Simulation summary

[r²SCAN on r²SCAN+rVV10 geometries] F/a-HfO2 at 6.7 F atoms nm⁻², Cl atom (bonded to Ti, and to 2 Hf of the surface) of intact adsorbed TiCl4, surface coverage 0.84 nm⁻² (remark: one small patch, and a learned potential made the glass; the surface is metastable, as it has a lower form; a bond of the surface opens): ground-state Bader charge of Cl = -0.62 e, net Bader charge of the core-ionized chlorine atom, core-hole charge included = 0.03 e, core-hole-induced increase in the adsorbate's Bader electron count (overestimates CT) = 0.22
[r2SCAN meta-GGA] molybdenum (Mo) in #229, interstitial C paired with interstitial H, supercell of 108 sites, pair distance 3.06 Å, 1 shared host neighbour, C with 6 and H with 4 neighbouring Mo: V_rel(pair) − ΣV_rel(isolated defects) = 0.0 Å³, maximum displacement d_max of the host atoms = 0.37 angstrom, Bader charge on C = -1.49 e, d_min(C-Mo) = 1.95 angstrom, Bader charge on H = -0.52 e, d_min(H-Mo) = 1.82 angstrom
[harmonic transition-state theory on RPBE//rev-vdW-DF2] N2* → 2 N* on Ir(100): 200 °C forward rate constant, log10(k/s⁻¹) = -4.1, 300 °C forward rate constant, log10(k/s⁻¹) = -1.4, 400 °C forward rate constant, log10(k/s⁻¹) = 0.5, log10(k_rev/s⁻¹) at 300 °C, per site at unit coverages = 5.0, log10 of the probability of reaction per surface impingement from the gas at 300 °C = -14.6
[rev-vdW-DF2] atomic chlorine adsorbed on the silicon-terminated (110) surface of Mo3Si, lowest-energy site at a coverage of 1.5 Cl/nm²: Cl vibrational frequency (lowest of three modes, frozen lattice) = 87 cm^-1, Cl local vibrational mode (LVM) frequency, middle of three, host frozen = 102 cm^-1, highest of the three Cl normal-mode frequencies in a rigid host = 235 cm^-1
[harmonic transition-state theory on optB88-vdW//rev-vdW-DF2] CH3CH2OH* → CH3CHOH* + H* step on rhodium(111) carrying 2.5 preadsorbed N,N'-dimethylacetamidinate (Me-amd) ligands per nm², 1.57 nm² cell, Me-amd: N,N'-dimethylacetamidinate (remark: the same calculation in rev-vdW-DF2 missed its lab check on clean surfaces' barriers): 200 °C forward rate constant, log10(k/s⁻¹) = 4.2, 300 °C forward rate constant, log10(k/s⁻¹) = 5.6, 400 °C forward rate constant, log10(k/s⁻¹) = 6.6, log10(k_rev/s⁻¹) at 300 °C, per site at unit coverages = 6.8
[PW6B95-D3(BJ)//ωB97X-D3(BJ)] ligand redistribution TaHI4(g) + AlH3(g) → TaH2I3(g) + AlH2I(g) (remark: not checked against measurements): ΔHTS (298 K, singlet, step 2 of 2, vs. separated reactants) = -95.7 kJ/mol
[r2SCAN meta-GGA] Hf-site Ga near the a-HfO2/a-InGa3Zn2O8 interface, z = 1.9 Å into a-HfO2 (z = 0 at interface 1), bonding neighbors: 6 O (remark: one site in one model; a metastable level in HSE06; involves a charge at which the stack's own anions bond to each other; not converged with the cell's size; the same calculation in HSE06 missed its lab check): trap energy ET − EV for the +1/0 transition, with respect to the a-InGa3Zn2O8 valence band = 1.04 eV
[r2SCAN meta-GGA] amorphous Nb2O5 with one added Ni atom, charge state +1, ground-state site in each structural model, averaged over models (remark: a learned potential made the glass; charge or spin leaves the guest in some cells): Bader charge on the Ni atom = 1.14 e, spin moment of the whole cell (N↑ − N↓) = 2 Bohr magnetons
[r²SCAN on r²SCAN+rVV10 geometries] bare GaN(10-10), Cl atom (bonded to Si; Cl-Si 2.09 Å; one of 2 alike) of intact adsorbed Si2Cl6, coverage 1.01 per nm² (remark: partly dissociated, with a bond stretched by over 18%; at best metastable, as a reacted form is lower): ground-state Bader charge of Cl = -0.72 e, net Bader charge of the core-ionized chlorine atom, core-hole charge included = -0.01 e, core-hole-induced increase in the adsorbate's Bader electron count (overestimates CT) = 0.20
[r2SCAN meta-GGA] interstitial O in amorphous In-Ga oxide (In:Ga = 1:2), at a site where it rests at charge 0 as a peroxide ion, with O bonded to Ga at 1.95 Å, In at 2.18 Å, and O bonded to In at 2.14 Å, In at 2.15 Å, Fermi level at the conduction band minimum, against ½O2 (remark: a learned potential made the glass; not checked against measurements, and a related check on crystals missed; one site in one model; includes a lasting rearrangement of the glass): E_f (q = -2) = -1.32 eV
[HSE06 hybrid DFT] alpha-aluminium oxide in #167, Ru_Al, charge 0, spin 1/2, about C3 symmetry, nucleus: O with 4 Al at 1.84 to 1.99 Å, 4.38 Å from the atom with the most spin, mean of 3 alike: principal component of A(¹⁷O) with the smallest absolute value = -0.94 MHz, intermediate-magnitude principal value of the ¹⁷O hyperfine tensor = -0.95 MHz, largest-magnitude principal value of the ¹⁷O hyperfine tensor = -2.02 MHz, A_iso^core(¹⁷O) = 0.16 MHz
[B2GP-PLYP-D3(BJ)//ωB97X-D3(BJ)] gas-phase dissociative ionization e⁻ + Sn(MeCp)2 → Sn(MeCp)⁺ + MeCp + 2 e⁻ (remark: not checked against measurements): 0 K thermochemical threshold energy = 7.83 eV
[r²SCAN+rVV10] Hf(NMe2)4 adsorbed on hydroxylated tetragonal SrTiO3(001), SrO-ended, with 3.3 OH that bridge two Sr and 3.3 lattice OH per nm², molecular adsorption, coverage 0.83 nm⁻² (remark: the real surface's reconstruction is left out; the surface is metastable, as it has a lower form; a bond of the surface opens): surface deformation energy = 1.22 eV, adsorbate deformation energy = 2.83 eV, interaction energy of the deformed adsorbate and surface = -6.11 eV, Ec^nl contribution to E_ads = -1.09 eV
[a mean-field microkinetic model on rev-vdW-DF2 (worse than guessing on published processes)] Co(tmeda)Cl2/SiH4/H2 thermal ALD process for CoSi2 on Co/Si-terminated CoSi2(110), doses: 10 Pa for 2 s then 100 Pa for 10 s then 100 Pa for 10 s, with 5 s purges, tmeda: tetramethylethylenediamine (remark: this model missed its lab check; growth from the precursor alone may be false; the model has no sink for the precursor's carbon, so any that stays limits growth; no sign that the precursor is stable; some by-products' volatility is assumed; saturation is unsure, as dense layers rebuild the surface; the precursor may go on decomposing, so the real window may end far lower; a dose's limit may be the assumed depth at some temperatures): upper bound of the ALD temperature window, 50–400 °C scan = 400 °C
[HSE06 on r²SCAN geometries] amorphous In-Ga-Zn-O (In:Ga:Zn = 2:3:1), In atom (bonded to 6 O at 2.11 to 2.29 Å), undefected host, quenched structure no. 3 (remark: such values missed their lab check, which had only other elements; a learned potential made the glass): ¹¹⁵In nuclear quadrupole coupling constant (C_Q) = -166 MHz
[RPBE on rescaled r²SCAN geometries] tantalum monophosphide (TaP) in #109, freestanding 1.14 nm (001) film, thickness: 8 atomic layers, termination: asymmetric (Ta on top), top-side adsorbate: ordered H at 9 atoms/nm², temperature: 300 K, transport axis: in-plane <100> with the higher conductance (remark: not checked against measurements): ballistic conductance per unit width for a Fermi level shift of -0.2 eV = 8.52 G₀/nm, ballistic conductance per unit width for a Fermi level shift of -0.1 eV = 7.95 G₀/nm, ballistic conductance per unit width for a Fermi level shift of +0.1 eV = 5.67 G₀/nm, ballistic conductance per unit width for a Fermi level shift of +0.2 eV = 4.58 G₀/nm
[r²SCAN+rVV10 with HSE06 band edges] Al4Sb3As in P-43m, interstitial Mn, an ordered alloy, in the growth that favours it most, with chemical potentials relative to the elements of -0.45 eV for Mn (remark: a lower state may be missing; not checked against measurements): formation energy at the VBM for charge state +2 = 0.20 eV, formation energy at the VBM for charge state +1 = 1.03 eV, defect formation energy at mid-gap = 1.63 eV
[RPBE on rescaled r²SCAN geometries] trinickel aluminide (Ni3Al) in #221, I_i, another low site, I takes a site of Al and pushes that atom out, I next to 12 Ni, one Al atom moved from its own site to a site of Ni, host Ni displaced off the lattice sites, 0.04 Å from the nearest ideal Al site (remark: not checked against measurements; run without spin, though r2SCAN would give the crystal moments; the lowest interstitial has a host atom off its site, which may take a high barrier to reach; the small cell strains the interstitial, raising its energy): relative energy (above r2SCAN's most stable site, which has I next to 12 Ni, one Al atom moved from its own site to a site of Ni, host Ni displaced off the lattice sites; without zero-point energy) = 0.05 eV
[ωB97M-V//ωB97X-D3(BJ)] gas-phase dissociative electron attachment e⁻ + PMe2(OiPr) → PMe2 + OiPr⁻ (remark: not checked against measurements): 0 K thermochemical threshold energy = 1.98 eV
[DD-RSH-CAM] ordered In0.25Al0.75As in #215, Sn_As, alloy with ordered site occupancies (remark: this method missed its lab check on levels): spectral width of the emission at room temperature (e⁻ capture, initial q = 0) = 0.30 eV
[RPBE//rev-vdW-DF2] reaction Ni(CH2CHCH2)Cp(g) + 1/3 HCHO(g) → Ni(s) + 5/3 CpH(g) + 1/3 H2O(g) (remark: this method missed its lab check, putting depositions too far uphill): reaction energy (electronic) = -0.59 eV, thermodynamic driving force as ΔG of reaction at 200 °C, each gas at 1 bar = -1.02 eV, thermodynamic driving force as ΔG of reaction at 300 °C, each gas at 1 bar = -1.11 eV, thermodynamic driving force as ΔG of reaction at 400 °C, each gas at 1 bar = -1.20 eV
[r2SCAN meta-GGA] amorphous InGaZnO4 quenched at 3 K/ps, O atom (bonded to 2 In and 1 Zn; 3.92 Å from the defect) at an O vacancy with one H 3.6 Å away (charge -1; as H on metal; the missing O was bonded to 2 In and 1 Zn; the metals nearest to the vacant site are Zn at 1.4 Å, Ga at 1.5 Å, In at 2.4 Å, Zn at 2.9 Å and Zn at 3.5 Å) (remark: such values missed their lab check; a learned potential made the glass; metals trap two of the electrons, and in HSE06 such forms are almost never as stable as charge +1): nuclear quadrupole coupling constant C_Q of ¹⁷O = 4.58 MHz, asymmetry parameter η of the electric field gradient tensor = 0.28
[B3LYP-D4/C-PCM] third transition state in the aqueous cleavage of the Ti-O bond of TiF3-OSi(OH)3 (a cluster model of a silicate of Ti) by H3PO4, 3 further explicit waters, etchant at 1 mol/L, a path on which the metal first binds the new group; at this point: Ti-O breaks: Ti(central)–O(leaving) bond length = 3.311 angstrom, modulus of the imaginary frequency ωi = 49 cm^-1
[HSE06 hybrid DFT] ordered Hf0.5Zr0.5O2 in #65, Ag_Hf: upper limit of the stable charge-state range = 1 e, lower limit of the stable charge states = -3 e
[optB88-vdW//rev-vdW-DF2] the reaction ZrI3* → ZrI2* + I* on Al-terminated D023-ZrAl3(110) (remark: the same calculation in rev-vdW-DF2 missed its lab check): Ea from the adsorbed reactant = 0.21 eV
[RPBE on rescaled rev-vdW-DF2 geometries] hydrogen in-diffusion at Cu(100), 10.2 hydrogen adatoms per square nanometer (6 per cell), all left on the surface but the most weakly bound, which moves from its best surface site to its best buried site no deeper than 2.15 Å (remark: not checked against measurements; metastable, as a structure with another adatom moved lies lower; a lower minimum on the outer side makes the barrier from there higher; the saddle leads to a state with another adatom moved): zero-point-exclusive overall barrier height = 0.17 eV
[DD-RSH-CAM] zinc blende indium monoantimonide in #216, Ar_i (remark: a lower state may be missing; this method missed its lab check): only stable charge state = 0.00 e
[HSE06 on r²SCAN+rVV10 geometries] praseodymium-doped ZrO2, monoclinic P21/c polymorph, 12.5% cation-site substitution, 3.12% of O sites vacant as compensation, stress-free, Zr28Pr4O62 SQS supercell, one configuration (remark: not checked against measurements; 4f levels left out): computed Eg (counting any defect levels) = 5.11 eV
[PBE0-D3(BJ)/SMD//B3LYP-D4] wet-etch step in which H3PO4 in water breaks the Ge-O bond of the GeO2 cluster model Ge(OH)F2-OGe(OH)3, plus 3 explicit H2O, etchant conc. 1 M, proceeding associatively (remark: this method missed its lab check): G_rel of the 4th intermediate (adduct, 25 °C, separated reactants as reference) = -3.2 kJ/mol
[DD-PBE0 on HSE06 geometries] monoclinic zirconium oxide in #14, La_Zr–Vac_O complex, charge 0, spin 1/2, on the O site with 3 Zr at a mean 2.09 Å, about C1 symmetry, nucleus: Zr with 7 O at 2.04 to 2.29 Å, 3.46 Å from the atom with the most spin (remark: not checked against measurements): quadrupolar coupling constant of ⁹¹Zr = -22.3 MHz
[r2SCAN meta-GGA] beta-gallia in #12, Be_Ga–Fe_Ga complex, ground-state configuration in each charge state (remark: the supercell may bias an open shell's anisotropy; not checked against measurements): lowest principal value of the force dipole tensor at defect charge q = -1, Fermi level at the top of the valence band (positive when it dilates the crystal) = -7.2 eV, intermediate principal component of the defect elastic dipole in charge state -1, Fermi energy at the valence-band maximum, positive for a defect that expands the host = -7.0 eV, most positive principal value of the elastic dipole tensor for charge state -1, Fermi level pinned at the VBM (positive for an expansive defect) = -4.4 eV
[HSE06 on r²SCAN geometries] amorphous In-Ga-Zn-O (In:Ga:Zn = 4:2:3), Ga atom (neighbours O at 1.84, 1.86 and 1.90 Å; nearest metal Zn at 3.14 Å; 1.94 Å from the defect) with the most spin in its sphere at an O vacancy holding one H (charge 0; as H on metal; the missing O was bonded to 1 In, 1 Ga and 2 Zn; nearest metals Zn at 1.8 Å, Ga at 1.9 Å, Zn at 2.1 Å, In at 2.6 Å and Zn at 3.3 Å) (remark: not checked against measurements; a learned potential made the glass; it may ionize in a larger cell; this method's Ga and In couplings were 30 to 70% too small in two measured radicals; the isotropic part lacks core polarization; this form is never the stable one in HSE06): A_iso(⁶⁹Ga) = 2465 MHz, ⁶⁹Ga principal hyperfine coupling (smallest in magnitude) = 2405 MHz, intermediate-magnitude principal component of the gallium-69 hyperfine interaction = 2406 MHz, largest-magnitude principal value of the ⁶⁹Ga hyperfine tensor = 2585 MHz